Simulation summary

compound & symmetry & case & functional & remark & isotropic ¹⁷O hyperfine coupling a [MHz] & axial ¹⁷O hyperfine coupling b (A∥ = a + 2b) [MHz] & quadrupole coupling eQVzz/h of ¹⁷O [MHz] & field-gradient asymmetry η & net spin on the atom (in its Voronoi cell) [electrons] & net s spin on the atom (in its PAW sphere) [electrons] \\
\hline
theta-Al2O3 & - & H_i center, charge 0, spin 1/2, about Cs symmetry, nucleus: O with 3 Al at 1.76 to 1.83 Å, 2.46 Å from the atom with the most spin & hybrid DFT (HSE06) & this charge is never the stable one & -32.5 & -6.98 & 3.60 & 0.29 & 0.041 & 0.004 \\
monoclinic HfO2 & P21/c & Al_Hf–V_O pair, charge +2, spin 1/2, on the O site with 3 Hf at a mean 2.08 Å, about C1 symmetry, nucleus: O with 3 Hf at 2.06 to 2.15 Å, 2.73 Å from the atom with the most spin & hybrid DFT (HSE06) & - & -6.69 & -4.04 & -0.82 & 0.43 & 0.021 & 0.001 \\